{"compound": "Rb4Ga4Ge19", "space_group": "P-43n", "system": "temperature: 300", "method": "Boltzmann equation in PET-MAD, on a structure that the potential relaxed and DFT didn't", "κC/(κP + κC) at room temperature (phonon BTE, ML potential) [%]": 13.79, "4ph share of the total scattering rate of heat-carrying phonons at room temperature (phonon BTE with an ML potential) [%]": 15.8, "MLIP-BTE mean free path Λ50 at 50% thermal conductivity accumulation at room temperature [nm]": 37.8, "κph(300 K) along a from Boltzmann transport with a machine-learned force field [W/mK]": 1.95, "κ_lat along the b axis at room temperature from the phonon Boltzmann equation with a machine-learned potential [W/mK]": 1.95, "c-axis lattice thermal conductivity at room temperature from the Boltzmann transport equation with a machine-learned potential [W/mK]": 1.95}
{"compound": "ordered Sn0.25Ge0.25Si0.5", "space_group": "P-4m2", "system": "temperature: 300", "method": "Boltzmann equation in PET-MAD, on a structure that the potential relaxed and DFT didn't", "κC/(κP + κC) at room temperature (phonon BTE, ML potential) [%]": 0.06, "4ph share of the total scattering rate of heat-carrying phonons at room temperature (phonon BTE with an ML potential) [%]": 16.3, "MLIP-BTE mean free path Λ50 at 50% thermal conductivity accumulation at room temperature [nm]": 621.7, "κph(300 K) along a from Boltzmann transport with a machine-learned force field [W/mK]": 61.86, "κ_lat along the b axis at room temperature from the phonon Boltzmann equation with a machine-learned potential [W/mK]": 61.86, "c-axis lattice thermal conductivity at room temperature from the Boltzmann transport equation with a machine-learned potential [W/mK]": 53.16}
{"compound": "CsSb", "space_group": "P21/c", "system": "temperature: 300", "method": "Boltzmann equation in PET-MAD, on a structure that the potential relaxed and DFT didn't", "κC/(κP + κC) at room temperature (phonon BTE, ML potential) [%]": 20.00, "4ph share of the total scattering rate of heat-carrying phonons at room temperature (phonon BTE with an ML potential) [%]": 19.0, "MLIP-BTE mean free path Λ50 at 50% thermal conductivity accumulation at room temperature [nm]": 9.4, "κph(300 K) along a from Boltzmann transport with a machine-learned force field [W/mK]": 0.26, "κ_lat along the b axis at room temperature from the phonon Boltzmann equation with a machine-learned potential [W/mK]": 0.49, "c-axis lattice thermal conductivity at room temperature from the Boltzmann transport equation with a machine-learned potential [W/mK]": 0.34}
{"compound": "CuZn2GaS4", "space_group": "I-4", "system": "temperature: 300", "method": "Boltzmann equation in PET-MAD, on a structure that the potential relaxed and DFT didn't", "κC/(κP + κC) at room temperature (phonon BTE, ML potential) [%]": 1.37, "4ph share of the total scattering rate of heat-carrying phonons at room temperature (phonon BTE with an ML potential) [%]": 19.9, "MLIP-BTE mean free path Λ50 at 50% thermal conductivity accumulation at room temperature [nm]": 223.6, "κph(300 K) along a from Boltzmann transport with a machine-learned force field [W/mK]": 10.96, "κ_lat along the b axis at room temperature from the phonon Boltzmann equation with a machine-learned potential [W/mK]": 10.96, "c-axis lattice thermal conductivity at room temperature from the Boltzmann transport equation with a machine-learned potential [W/mK]": 10.28}
{"compound": "RbSr10SnBi2Sb7", "space_group": "Iba2", "system": "temperature: 300", "method": "Boltzmann equation in PET-MAD, on a structure that the potential relaxed and DFT didn't", "κC/(κP + κC) at room temperature (phonon BTE, ML potential) [%]": 50.57, "4ph share of the total scattering rate of heat-carrying phonons at room temperature (phonon BTE with an ML potential) [%]": 12.9, "MLIP-BTE mean free path Λ50 at 50% thermal conductivity accumulation at room temperature [nm]": 12.2, "κph(300 K) along a from Boltzmann transport with a machine-learned force field [W/mK]": 0.37, "κ_lat along the b axis at room temperature from the phonon Boltzmann equation with a machine-learned potential [W/mK]": 0.35, "c-axis lattice thermal conductivity at room temperature from the Boltzmann transport equation with a machine-learned potential [W/mK]": 0.41}
{"compound": "RhIrP2Te2", "space_group": "P21", "system": "temperature: 300", "method": "Boltzmann equation in PET-MAD, on a structure that the potential relaxed and DFT didn't", "κC/(κP + κC) at room temperature (phonon BTE, ML potential) [%]": 0.16, "4ph share of the total scattering rate of heat-carrying phonons at room temperature (phonon BTE with an ML potential) [%]": 2.8, "MLIP-BTE mean free path Λ50 at 50% thermal conductivity accumulation at room temperature [nm]": 125.9, "κph(300 K) along a from Boltzmann transport with a machine-learned force field [W/mK]": 22.07, "κ_lat along the b axis at room temperature from the phonon Boltzmann equation with a machine-learned potential [W/mK]": 26.97, "c-axis lattice thermal conductivity at room temperature from the Boltzmann transport equation with a machine-learned potential [W/mK]": 24.65}
{"compound": "CuIn2PS2", "space_group": "P-4m2", "system": "temperature: 300", "method": "Boltzmann equation in PET-MAD, on a structure that the potential relaxed and DFT didn't", "κC/(κP + κC) at room temperature (phonon BTE, ML potential) [%]": 1.71, "4ph share of the total scattering rate of heat-carrying phonons at room temperature (phonon BTE with an ML potential) [%]": 21.2, "MLIP-BTE mean free path Λ50 at 50% thermal conductivity accumulation at room temperature [nm]": 141.6, "κph(300 K) along a from Boltzmann transport with a machine-learned force field [W/mK]": 8.78, "κ_lat along the b axis at room temperature from the phonon Boltzmann equation with a machine-learned potential [W/mK]": 8.78, "c-axis lattice thermal conductivity at room temperature from the Boltzmann transport equation with a machine-learned potential [W/mK]": 6.19}
{"compound": "Ag2HgSiTe4", "space_group": "I-42m", "system": "temperature: 300", "method": "Boltzmann equation in PET-MAD, on a structure that the potential relaxed and DFT didn't", "κC/(κP + κC) at room temperature (phonon BTE, ML potential) [%]": 9.34, "4ph share of the total scattering rate of heat-carrying phonons at room temperature (phonon BTE with an ML potential) [%]": 28.3, "MLIP-BTE mean free path Λ50 at 50% thermal conductivity accumulation at room temperature [nm]": 68.1, "κph(300 K) along a from Boltzmann transport with a machine-learned force field [W/mK]": 0.82, "κ_lat along the b axis at room temperature from the phonon Boltzmann equation with a machine-learned potential [W/mK]": 0.82, "c-axis lattice thermal conductivity at room temperature from the Boltzmann transport equation with a machine-learned potential [W/mK]": 0.91}
{"compound": "Li5BaYCdBiSb3", "space_group": "P3m1", "system": "temperature: 300", "method": "Boltzmann equation in PET-MAD, on a structure that the potential relaxed and DFT didn't", "κC/(κP + κC) at room temperature (phonon BTE, ML potential) [%]": 19.74, "4ph share of the total scattering rate of heat-carrying phonons at room temperature (phonon BTE with an ML potential) [%]": 13.1, "MLIP-BTE mean free path Λ50 at 50% thermal conductivity accumulation at room temperature [nm]": 17.6, "κph(300 K) along a from Boltzmann transport with a machine-learned force field [W/mK]": 0.97, "κ_lat along the b axis at room temperature from the phonon Boltzmann equation with a machine-learned potential [W/mK]": 0.97, "c-axis lattice thermal conductivity at room temperature from the Boltzmann transport equation with a machine-learned potential [W/mK]": 0.61}
{"compound": "KAl2GeAs", "space_group": "P3m1", "system": "temperature: 300", "method": "Boltzmann equation in PET-MAD, on a structure that the potential relaxed and DFT didn't", "κC/(κP + κC) at room temperature (phonon BTE, ML potential) [%]": 3.31, "4ph share of the total scattering rate of heat-carrying phonons at room temperature (phonon BTE with an ML potential) [%]": 14.2, "MLIP-BTE mean free path Λ50 at 50% thermal conductivity accumulation at room temperature [nm]": 25.6, "κph(300 K) along a from Boltzmann transport with a machine-learned force field [W/mK]": 6.46, "κ_lat along the b axis at room temperature from the phonon Boltzmann equation with a machine-learned potential [W/mK]": 6.46, "c-axis lattice thermal conductivity at room temperature from the Boltzmann transport equation with a machine-learned potential [W/mK]": 1.69}
{"compound": "YSiAsO6", "space_group": "P312", "system": "temperature: 300", "method": "Boltzmann equation in PET-MAD, on a structure that the potential relaxed and DFT didn't", "κC/(κP + κC) at room temperature (phonon BTE, ML potential) [%]": 1.81, "4ph share of the total scattering rate of heat-carrying phonons at room temperature (phonon BTE with an ML potential) [%]": 2.7, "MLIP-BTE mean free path Λ50 at 50% thermal conductivity accumulation at room temperature [nm]": 40.3, "κph(300 K) along a from Boltzmann transport with a machine-learned force field [W/mK]": 17.05, "κ_lat along the b axis at room temperature from the phonon Boltzmann equation with a machine-learned potential [W/mK]": 17.05, "c-axis lattice thermal conductivity at room temperature from the Boltzmann transport equation with a machine-learned potential [W/mK]": 14.05}
{"compound": "BaTe", "space_group": "Fm-3m", "system": "temperature: 300, grain: 50", "method": "Boltzmann equation in PET-MAD, on a structure that the potential relaxed and DFT didn't", "κC/(κP + κC) at room temperature (phonon BTE, ML potential) [%]": 0.59, "4ph share of the total scattering rate of heat-carrying phonons at room temperature (phonon BTE with an ML potential) [%]": 21.7, "MLIP-BTE mean free path Λ50 at 50% thermal conductivity accumulation at room temperature [nm]": 32.6, "κph(300 K) along a from Boltzmann transport with a machine-learned force field [W/mK]": 7.84, "κ_lat along the b axis at room temperature from the phonon Boltzmann equation with a machine-learned potential [W/mK]": 7.84, "c-axis lattice thermal conductivity at room temperature from the Boltzmann transport equation with a machine-learned potential [W/mK]": 7.84}
{"compound": "FeF2", "space_group": "P42/mnm", "system": "temperature: 300, grain: 50", "method": "Boltzmann equation in PET-OMat, on a structure that the potential relaxed and DFT didn't", "κC/(κP + κC) at room temperature (phonon BTE, ML potential) [%]": 3.13, "4ph share of the total scattering rate of heat-carrying phonons at room temperature (phonon BTE with an ML potential) [%]": 9.1, "MLIP-BTE mean free path Λ50 at 50% thermal conductivity accumulation at room temperature [nm]": 15.1, "κph(300 K) along a from Boltzmann transport with a machine-learned force field [W/mK]": 8.16, "κ_lat along the b axis at room temperature from the phonon Boltzmann equation with a machine-learned potential [W/mK]": 8.16, "c-axis lattice thermal conductivity at room temperature from the Boltzmann transport equation with a machine-learned potential [W/mK]": 11.08}
{"compound": "Ru4Ga4Ge4Si", "space_group": "Cmce", "system": "temperature: 300", "method": "Boltzmann equation in PET-MAD, on a structure that the potential relaxed and DFT didn't", "κC/(κP + κC) at room temperature (phonon BTE, ML potential) [%]": 11.21, "4ph share of the total scattering rate of heat-carrying phonons at room temperature (phonon BTE with an ML potential) [%]": 4.8, "MLIP-BTE mean free path Λ50 at 50% thermal conductivity accumulation at room temperature [nm]": 28.4, "κph(300 K) along a from Boltzmann transport with a machine-learned force field [W/mK]": 3.59, "κ_lat along the b axis at room temperature from the phonon Boltzmann equation with a machine-learned potential [W/mK]": 4.34, "c-axis lattice thermal conductivity at room temperature from the Boltzmann transport equation with a machine-learned potential [W/mK]": 4.01}
{"compound": "CaHgO2", "space_group": "R-3m", "system": "temperature: 300", "method": "Boltzmann equation in PET-MAD, on a structure that the potential relaxed and DFT didn't", "κC/(κP + κC) at room temperature (phonon BTE, ML potential) [%]": 1.20, "4ph share of the total scattering rate of heat-carrying phonons at room temperature (phonon BTE with an ML potential) [%]": 6.4, "MLIP-BTE mean free path Λ50 at 50% thermal conductivity accumulation at room temperature [nm]": 38.1, "κph(300 K) along a from Boltzmann transport with a machine-learned force field [W/mK]": 12.18, "κ_lat along the b axis at room temperature from the phonon Boltzmann equation with a machine-learned potential [W/mK]": 12.18, "c-axis lattice thermal conductivity at room temperature from the Boltzmann transport equation with a machine-learned potential [W/mK]": 16.76}
{"compound": "Ba3PbMn3O10", "space_group": "Cmc21", "system": "temperature: 300", "method": "Boltzmann equation in PET-OMat, on a structure that the potential relaxed and DFT didn't", "κC/(κP + κC) at room temperature (phonon BTE, ML potential) [%]": 37.37, "4ph share of the total scattering rate of heat-carrying phonons at room temperature (phonon BTE with an ML potential) [%]": 13.2, "MLIP-BTE mean free path Λ50 at 50% thermal conductivity accumulation at room temperature [nm]": 4.9, "κph(300 K) along a from Boltzmann transport with a machine-learned force field [W/mK]": 1.29, "κ_lat along the b axis at room temperature from the phonon Boltzmann equation with a machine-learned potential [W/mK]": 0.65, "c-axis lattice thermal conductivity at room temperature from the Boltzmann transport equation with a machine-learned potential [W/mK]": 1.16}